First-principles data

According to harmonic transition-state theory on optB88-vdW//rev-vdW-DF2, the elementary step H₂* → 2H* on Ir(111) with a B precoverage of 23.3 × 10¹⁴ atoms/cm² (1.03 nm² of surface per periodic cell) (remark: the same calculation in rev-vdW-DF2 missed its lab check on clean surfaces' barriers; the search may have missed a lower arrangement of the layer) has a log10 of the rate constant of the forward reaction in s⁻¹ at 200 °C of 6.5, a log10 of the rate constant of the forward reaction in s⁻¹ at 300 °C of 7.1, a log10 of the rate constant of the forward reaction in s⁻¹ at 400 °C of 7.6, a log₁₀(k_−1/s⁻¹), reverse step, per site with θ = 1 for each reacting adsorbate, T = 300 °C of -1.7 and a base-10 logarithm of the reactive sticking coefficient at 300 °C of -4.1.
According to optB88-vdW//rev-vdW-DF2, a (110) slab of HfSi (Pnma) (outer planes as cut: Hf/Si/Si/Hf at depths of 0.0/0.4/0.7/1.2 Å, axes: 6.9 × 3.8 × 5.2 Å) (remark: not checked against measurements) has a surface formation energy of 1.9 J m⁻².
According to DLPNO-CCSD(T)/CBS//B3LYP-D4 plus ωB97M-V/SMD solvation with no outer waters and a literature proton hydration energy, the aqueous equilibrium [VO(C2HO4)(OH)(H2O)2]⁺ ⇌ [VO(C2O4)(OH)(H2O)2] + H⁺ (ligand, in any protonation state: oxalate) (remark: the same calculation in ωB97M-V/SMD missed its lab check; the method's mean absolute error on like measurements is 4.4 log units) has an acid dissociation exponent at 25 °C of -9.7.
According to DFT-PBEsol, the B step (close-packed, with a triangular microfacet) on the (111) surface of Rh (Fm-3m) (unreconstructed, one layer high, from the vicinal (331) surface with terraces 5.4 Å wide) (remark: the same calculation in r2SCAN+rVV10 missed its lab check) has an E_step per period along the step of 535 meV and an E_step per unit length of 200.6 meV/Å.
According to ωB97M-V//ωB97X-D3(BJ), gaseous GeMe3(NCO) (name: (isocyanato)trimethylgermane) (remark: not checked against measurements; the ion is at best metastable; a dipole-bound anion wouldn't show in this basis) has an EA_adiab of -0.74 eV.
According to r2SCAN+rVV10, hexafluoroacetylacetone (enol) adsorbed on θ-TaN(0001), with a full layer of NH in the places of the next N (associative (non-dissociative) adsorption at 1.12 nm⁻²) (remark: an idealized termination) has a deformation energy of the surface of 0.01 eV, an E_def(adsorbate) of 0.06 eV, an interaction energy of adsorbate and substrate frozen in their adsorbed geometries of -0.87 eV and a change in nonlocal dispersion energy on adsorption of -0.54 eV.
At the HSE06 ΔSCF on r2SCAN geometries level, a Zn atom (neighbours O at 2.01, 2.13, 2.15, 2.26 and 2.34 Å; H at 1.71 Å; nearest metal Zn at 2.82 Å; 1.71 Å from the defect) at interstitial H (charge -1; as H on metal; nearest metals Zn at 1.7 Å, Zn at 1.7 Å, In at 2.6 Å, Zn at 2.8 Å and Zn at 3.0 Å) in a-In-Zn-O (cation ratio In:Zn = 1:3) (remark: not checked against measurements; a learned potential made the glass; usually not the lowest form at this charge; includes a lasting rearrangement of the glass; without the cell's charged background, about 0.2 eV higher per unit of positive charge) shows a Zn 2p BE shift vs. mean Zn BE of the defect-free film of -0.27 eV.
At the r2SCAN+rVV10 level, the reaction HfCpCl3 → HfCl3* + C5H5* (HfCpCl3 = trichloro(cyclopentadienyl)hafnium) at a full inhibitor layer of aniline (bound by aniline → C6H6N* + ½ H2; 5.4 per nm²), less one molecule per cell, on bare Cu(111) (1.48 nm² cell) (remark: not checked against measurements; the top may be a constrained point on the way into the layer) shows a ΔE_TS (vs. separated reactants) of 1.82 eV, a barrier height measured from the adsorbed state of 2.38 eV and an inhibitor-induced shift in transition-state energy (inhibited minus uninhibited surface, each at its best site) of 1.97 eV.